Calculated properties

Within r²SCAN, Zr$_{2}$Au$_{2}$C (space group R$\bar{3}$m) (on the lattice of Ti2Au2C) is found to have an electronic DOS in a window of about ±0.2 eV centered on the Fermi energy of 0.360 states/eV per atom, a G$_{Hill}$ of 85.14 GPa, an aggregate Young's modulus Y (VRH) of 231.2 GPa, a c$_{11}$ of 340.9 GPa, a c$_{12}$ of 187.5 GPa and a c$_{13}$ of 242.0 GPa.